DFT results

PET-OMat-S (machine-learned potential) gives InAl2Sb3 [Imm2] a formation energy of -0.13 eV/atom. r²SCAN gives ZnCd4SeTe4 [#119] a formation energy of -0.59 eV/atom. PET-MAD-S 1.6 (machine-learned potential) predicts that TaTiC [Pmmn] has a formation energy of -0.73 eV/atom. r²SCAN gives SnNiAg2 [#123] a formation energy of 0.12 eV/atom. rVV10 predicts that TaSn2Se4Te2 [#12] has a formation energy of -0.32 eV/atom. vdW-DF-C09 predicts that Na2AlGaS4 [I-42m] has a formation energy of -1.32 eV/atom. revTPSS gives AlGa5In2N8 [#156] (remark: doubtful: it includes the strain energy of another functional's geometry) a formation energy of -0.39 eV/atom. r²SCAN gives Cd2Li2Rb2Se3S [#5] a formation energy of -1.23 eV/atom.